With DFT (PBEsol), we obtain for LiRuF6 (space group P312) (+3% biaxial strain in the (11-20) plane, other dimensions held) a largest on-site spin moment of 1.719 Bohr magnetons, an E_strain of 4.171 meV atom⁻¹ and a half-trace of the in-plane stress tensor (compression negative) of 1.670 GPa. Calculations on AgCu2GaO4 (space group I-42m) with PBEsol+U yield a largest on-site spin moment of 0.696 Bohr magnetons.